Sc2Ga3Si2 (C2/m) was studied in DFT (r2SCAN), where its unscreened plasma energy of free electrons equals 4.53 eV, its least unscreened plasma energy over polarisations equals 4.20 eV, its lowest plasmon equals 15.27 eV, its sunlight absorbed by an opaque piece equals 38 %, its daylight through a 10 nm film equals 14 % and its width of hyperbolic range equals 0.00 eV. Within r²SCAN+rVV10 shifted to the HSE06 gap, CsKPdTe2 (Imm2) is found to have a refractive index at 589 nm (along a) of 4.48, a refractive index at 589 nm (along b) of 3.23 and a refractive index at 589 nm (along c) of 2.28. Within DFT (r2SCAN), TiMnCo2Ir2Ga2 (P-4m2) is found to have a bulk modulus of 206 GPa. Within r²SCAN+rVV10, Sr2P7I (P2_13) is found to have a theoretical least direct gap of 2.35 eV and a theoretical band gap with spin-orbit coupling of 2.32 eV. BiAmV2O8 (I-4m2) was studied in hybrid DFT (HSE06), where its theoretical band gap equals 3.2 eV. Within hybrid DFT (HSE06), K2HgF5 (C2/c) is found to have a theoretical band gap of 1.6 eV. Within r²SCAN+rVV10, C10H8FNO2S (P-1) is found to have a field gradient Vzz (N) of -8.23 ×10²¹ V/m², a field gradient's asymmetry (N) of 0.25, a quadrupole coupling size (N) of 4.07 MHz, a highest NQR line (N) of 3.31 MHz, a field gradient Vzz (S) of 2.40 ×10²¹ V/m² and a field gradient's asymmetry (S) of 0.74. Within r²SCAN+rVV10, PtRh2Te6 (P-31m) is found to have a states at Fermi level with spin-orbit coupling of 0.35 per eV per atom. TlH2I3 (C2/c) was studied in r²SCAN+rVV10, where its mean Bader basin volume (Tl) equals 34.7 Å³, its mean Bader basin volume (H) equals 5.7 Å³ and its mean Bader basin volume (I) equals 46.6 Å³. Within DFT (r2SCAN), KInGe2O6 (C2/c) is found to have a shear modulus of 48.9 GPa, a Young's modulus of 125 GPa, a Poisson ratio of 0.28, a density of 4.89 g/cm³, a hydrostatic bulk modulus of 96.3 GPa and a universal anisotropy index of 0.24. Within DFT (r2SCAN), Ni12GaSi3 (P4/mmm) is found to have a states at the Fermi level of 0.56 per eV per atom. C4H8N2O2S (P-1) was studied in hybrid DFT (HSE06), where its theoretical band gap equals 3.5 eV.